Simulation summary

## amorphous In-Ga-Zn-O (In:Ga:Zn = 10:1:1), O atom (bonded to 2 In and 1 Ga; 2.97 Å from the defect) at interstitial H (charge -1; as H on metal; nearest metals In at 1.9 Å, In at 2.3 Å, In at 2.9 Å, Ga at 3.1 Å and Ga at 3.4 Å)
LAK on r2SCAN geometries results
remark: such values missed their lab check; a learned potential made the glass; usually not the lowest form at this charge
¹⁷O quadrupolar coupling constant C_Q: 5.94 MHz

## Ge-substituted ZrO2 with the tetragonal P42/nmc structure and an Ge cation fraction of 6.25%, in-plane cell vectors of the polar phase's (111) plane scaled by +3% biaxial strain, own orientation of lowest energy, one special quasi-random Zr30Ge2O64 cell
r2SCAN+rVV10 results
remark: this method missed its lab check; the tetragonal cell is distorted, and is tetragonal only on average
average low-frequency dielectric constant at constant strain: 34.8
static εzz at fixed strain, z along the film normal and the fourfold axis at about 55° to z: 25.6
lowest principal clamped static permittivity ε^S: 19.5
middle eigenvalue of the static dielectric tensor at fixed strain: 29.6
highest principal static k value at fixed strain: 55.4

## diamond-cubic Ge (space group Fd-3m), Li on Ge's site, charge -1, 2 unpaired electrons, no free-carrier scattering
PBEsol (partly with r2SCAN force constants) + T-matrix and Boltzmann transport results
remark: the same calculation in r2SCAN missed its lab check on dopants that give free carriers; leaves out scattering by the defect's spin or reorientation; rough, as its electronic state depends on the k-points; the host's gap nearly or wholly closes in this functional; rough, as an atom is too loosely held to be harmonic
defect concentration giving ΔκL/κL,0 = −10% at 300 K: 2.5e+18 per cm³
defect concentration giving ΔκL/κL,0 = −50% at 300 K: 4.8e+19 per cm³

## InGaZnO4 (IGZO) (space group P2/m), nitrogen atom occupying an oxygen lattice site next to a lithium atom occupying a zinc lattice site, row-ordered Ga/Zn, charge state +3, C1 symmetry
PBEsol at r2SCAN's lattice results
remark: further local modes may be missing
defect bond length d_N-O (shortest): 1.328 angstrom
⟨d(Li–O)⟩ over 2 O neighbors of the defect Li: 1.795 angstrom

## gas-phase dissociative ionization e⁻ + tBuCOOH → (CH3)2CC(O)OH + CH3⁺ + 2 e⁻, parent molecule: pivalic acid
CCSD(T)//ωB97X-D3(BJ) results
thermochemical threshold Eth(0 K): 13.19 eV

## isolated Ba⁰–Lu⁰ atom pair, lowest-energy electronic solution found, classical scattering integral over the repulsive part of the pair potential, Lu impact on Ba at rest, energy as E_lab
scalar-relativistic r2SCAN results
remark: not checked against measurements
stopping cross section due to elastic nuclear collisions at 227 eV: 650 eV Å²
stopping cross section due to elastic nuclear collisions at 682 eV: 1240 eV Å²
stopping cross section due to elastic nuclear collisions at 2274 eV: 2350 eV Å²
stopping cross section due to elastic nuclear collisions at 6822 eV: 3970 eV Å²

## Si (silicon), germanium-vacancy complex, global-minimum configuration found for each charge state
hybrid DFT (HSE06) results
remark: it may have changed its form; a charge isn't stable at this strain
change in defect formation energy at -2% biaxial strain in the (001) plane, most favorable orientation, charge state +1, Fermi level at the VBM: -393 meV

## gas-phase reaction In(OEt) → In(OH) + C2H4
transition-state theory on ωB97M-V//PBE0-D3(BJ) results
remark: not checked against measurements
log10 of the high-pressure-limit unimolecular rate constant k∞ in s⁻¹ at 200 °C: -14.9
log10 of the high-pressure-limit unimolecular rate constant k∞ in s⁻¹ at 300 °C: -9.9
log10 of the high-pressure-limit unimolecular rate constant k∞ in s⁻¹ at 400 °C: -6.4

## BPSG with an atomic ratio B:P:Si = 3:2:14 (modeled as Si28B6P4O75), one HF molecule, in the ring of 9 Si, 2 B, 2 P and 13 O atoms forming one cell's bottleneck, centered 2.33 Å from the closest atom of the undeformed glass, with a closest contact of 1.65 Å between H and O
PBE0-D3(BJ) on r2SCAN+rVV10 geometries results
remark: not checked against measurements; the glass is a bond-switching model; for the intact gas, which may also react with the glass
energy barrier for permeation from the gas phase to the highest saddle point on the most favourable path through the glass: -0.08 eV
energy barrier for diffusion along the easiest path through the glass (highest point minus lowest-energy site): 0.70 eV

## (101)-oriented alpha-cristobalite SiO2 with a silanol number of 4.9 OH/nm2 (all single silanols), reaction O-SiH(NMe2)2* + NH2 → O-Si(NMe2)2* + NH3 (hydrogen abstraction by a radical; following O-H* + SiH(NMe2)3 → O-SiH(NMe2)2* + HNMe2; the grafted Si is bonded to one O of the surface), 1.63 nm² surface cell
r2SCAN+rVV10 results
remark: not checked against measurements; no other adsorption site was searched
E_ads before reaction (negative = bound): -0.35 eV

## gas-phase reaction Zr(NEtMe)(OMe)3 → Zr(NHMe)(OMe)3 + C2H4
transition-state theory on ωB97M-V//PBE0-D3(BJ) results
remark: not checked against measurements
log10 of the high-pressure-limit unimolecular rate constant k∞ in s⁻¹ at 200 °C: -17.1
log10 of the high-pressure-limit unimolecular rate constant k∞ in s⁻¹ at 300 °C: -11.6
log10 of the high-pressure-limit unimolecular rate constant k∞ in s⁻¹ at 400 °C: -7.8

## vapor-phase SiCl3(NH2) splitting into neutral SiCl3 and NH2 fragments
r2SCAN-D4//ωB97X-D3(BJ) results
remark: not checked against measurements
bond dissociation energy D_0: 4.36 eV